First-principles data

The initial uptake of HfCl4 after the inhibitor butylphosphonic acid (100 Pa; a layer with a one-molecule gap in each cell wherever it stays) on clean Ru(0001) vs. amorphous HfO2 with 6.7 OH/nm² (under 10 Pa of precursor) was studied in transition-state theory on rev-vdW-DF2//r2SCAN+rVV10 (no better than guessing on published processes) (remark: this method missed its lab check on sticking probabilities; first steps on ideal surfaces, not a film's selectivity; one patch of a glass that a learned potential made; this approach missed its lab check on selectivity; uptake on HfO2 may be too high; uptake on Ru(0001) is rough), where its lg of the substrate-to-substrate uptake rate ratio, Ru(0001) divided by HfO2, T = 150 °C equals -23.7 and its lg of the substrate-to-substrate uptake rate ratio, Ru(0001) divided by HfO2, T = 250 °C equals -19.8.